Formula	Symmetry	Theory	Optical gap (first bright exciton, SOC-corrected) [eV]
triclinic HfTi3O8	P-1	derived from HSE06, and from the Bethe-Salpeter equation (on r2SCAN's bands, from G0W0's gap), with any spin-orbit correction	3.72